Simulation summary

Q: What does r2SCAN give for an In atom (bonded to 5 O at 2.03 to 2.27 Å) in InGaZnO₄ (amorphous, quench rate = 3 K/ps) (defect-free quenched configuration #3) (remark: such values missed their lab check, which had only other elements; a learned potential made the glass)?
A: The quadrupole coupling C_Q of ¹¹⁵In is -319 MHz and the field-gradient asymmetry η is 0.28.